DFT results

When ScTi4Cu (P4/mmm, #123) is calculated with hybrid DFT (HSE06) (remark: doubtful: it includes the strain energy of another functional's geometry), the E_f is 0.0 eV per atom. When V2O5 (P-1, #2) ([100] axis strained uniaxially by -1%) is calculated with rVV10 (remark: doubtful), the a-axis length is 4.239 angstrom, the length of lattice vector c is 6.733 angstrom, the mean distance to the closest neighbouring atom is 1.686 angstrom and the min. O–1NN distance is 1.601 angstrom. We ran DFT (r2SCAN) on cubic CaSnO3 and found that its lowest optical-branch frequency at the BZ center (negative for an imaginary mode) is -127.3 cm^-1, its average high-frequency dielectric constant is 3.786, its static refractive index n(0) averaged over directions is 1.946 and its optical anisotropy Δn (ne − no) is 0.000. We ran GFN1-xTB (tight binding) on ordered In0.5Al0.5P0.5As0.5 (P3m1, #156) ([1-100] axis strained uniaxially by -1.5%) and found that its mean atomic volume is 24 A^3/atom.